Simulation summary

| Formula | Case | Method | Remark | Hf 4f binding energy relative to gas-phase HfF4 (solid referenced to the Fermi level, gas to the vacuum level) [eV] |
|---|---|---|---|---|
| monoclinic HfO2(010) film with W(110) top and bottom electrodes and 5.6 × 10¹⁴ cm⁻² of extra oxygen | Hf atom (bonded to 6 O at 2.01 to 2.74 Å and 1 W at 3.22 Å; 2.0 Å from the defect's centre; 2.6 Å into the monoclinic HfO2(010) from the electrode's outer plane) at an O vacancy (1.9 Å into the monoclinic HfO2(010) from the electrode's outer plane) in a stack | r²SCAN ΔSCF | atoms' shifts narrowly missed their lab check; one small model of the interface; a final state screened by an electron from the metal, up to 1 eV under the poorly screened one; the oxide's binding energies are probably too high | -9.26 |